{"formula": "tetragonal Pd3 Pt1 Y4", "sg": "P4/mmm, no. 123", "xc": "GGA-PBEsol", "DOS within ~0.2 eV of E_F [states/eV per atom]": 0.603}
{"formula": "tetragonal Ag1 Ca1 Ga3", "sg": "I4mm, no. 107", "xc": "PBEsol+SOC", "DOS within ~0.2 eV of E_F [states/eV per atom]": 0.347}
{"formula": "LiGa3", "sg": "Cmmm", "case": "on the lattice of ZnGa3", "xc": "r2SCAN meta-GGA", "DOS within ~0.2 eV of E_F [states/eV per atom]": 0.317, "average electron speed at the Fermi level [10⁵ m/s]": 12.29}
{"formula": "tetragonal Nb3 Ru4 Ti1", "sg": "I4/mmm, no. 139", "xc": "r2SCAN meta-GGA", "DOS within ~0.2 eV of E_F [states/eV per atom]": 0.886, "G_H [GPa]": 81.98, "modulus of elasticity (Hill average) [GPa]": 221.1, "elastic constant C11 [GPa]": 344.2, "elastic constant C12 [GPa]": 198.8, "elastic constant C13 [GPa]": 195.3}
{"formula": "tetragonal Be4 Cs1 Sb3", "sg": "P4/mmm, no. 123", "case": "using the CsBe4As3 cell parameters", "xc": "LDA (VWN)", "DOS within ~0.2 eV of E_F [states/eV per atom]": 0.074}
{"formula": "cubic In3 Sr1", "sg": "Pm-3m, no. 221", "xc": "WC", "remark": "doubtful", "DOS within ~0.2 eV of E_F [states/eV per atom]": 0.519, "average electron speed at the Fermi level [10⁵ m/s]": 8.048}
{"formula": "CrB-type ScSi", "case": "P = 4 GPa", "xc": "DFT-LDA", "DOS within ~0.2 eV of E_F [states/eV per atom]": 0.534, "average electron speed at the Fermi level [10⁵ m/s]": 4.163}
{"formula": "Mn3Ir", "sg": "I4/mmm", "case": "-1.2% biaxial strain in the (001) plane", "xc": "GGA-PBEsol", "DOS within ~0.2 eV of E_F [states/eV per atom]": 1.391, "spin polarisation of the electronic states near the Fermi level [%]": 5.35, "largest local spin magnetic moment μ_spin [Bohr magnetons]": 0.467, "E_strain [meV atom⁻¹]": 5.148, "average in-plane stress (tensile positive) [GPa]": -5.867, "experiment": "unstrained Mn3Ir (phase not stated): ordered moment = 2.6 μB (for Mn)"}